DFT results

Formula; Symmetry; System; Method; Mean binding energy of the H that fills it [eV]
RhLaP; #109; element: H; r2SCAN; 0.34
AlCu3Li2; #123; element: H; r2SCAN; 0.53
Lu3PdZn2In3; P-62m; element: H; r2SCAN; 0.55
C15 Rh2La; #227; element: H; r2SCAN; 0.23
InNi4Lu; #216; element: H; r2SCAN; 0.16
PuMgNi4; F-43m; element: H; r2SCAN; 0.20
InZnLu; #189; element: H; r2SCAN; 0.25
Rh3Er2Ge; #166; element: H; r2SCAN; 0.19
UIrZn; P-62m; element: H; r2SCAN; 0.09
YCuGe; P63/mmc; element: H; r2SCAN; 0.10
Zn3HgRh2U3; #189; element: H; r2SCAN; 0.11